First-principles data

Pr5NiSb2 [Pbam] by r2SCAN+rVV10 (remark: 4f moments left out) => net magnetic moment μ 0.0 μB/atom
Hg2GeSe4 [I-4] by HSE06+D3 => net magnetic moment μ 0.0 μB/atom
U2Ni2Sn [P4/mbm] by r²SCAN => net magnetic moment μ 0.0 μB/atom
Ba8Au5 [C2/m] by r²SCAN (remark: the magnetic order is undecided) => net magnetic moment μ 0.0 μB/atom